Simulation summary

Crystal & Space group & Method & Elastic Debye temperature [K] \\
\hline
ZrLa2CaO6 & R-3, No. 148 & r2SCAN & 430.1 \\
ordered Ga0.8Al0.2As & I-4, No. 82 & PET-OMAD-S (machine-learned potential) & 319.1 \\
Ca2Ag & I4/mmm & PBEsol & 216.7 \\
Ag2RbFrTe2 & P-3m1, No. 164 & PBEsol & 158.5 \\
ordered SrSi1.5Ge0.5O5 & P-1, No. 2 & PBEsol & 588.4 \\
TlMgAsCl6 & P312, No. 149 & PBEsol & 169.1 \\
CdBe4Te5 & I-4m2, No. 119 & PBEsol & 275.9 \\
HgPbSrO2ICl & Cm, No. 8 & PBEsol & 166.9 \\